First-principles data

At the PBEsol on HSE06 geometries level, the O_i–N_Ge center in Ge (at the measured lattice, charge 0, spin 1/2, about C1 symmetry, nucleus: Ge with 3 Ge at 2.45 Å, with the most spin) (remark: the isotropic part lacks core polarization) shows an isotropic hyperfine coupling A_iso of the ⁷³Ge nucleus of -128 MHz and a ⁷³Ge anisotropic hf coupling A_aniso (A∥ = A_iso + 2A_aniso) of -15.5 MHz.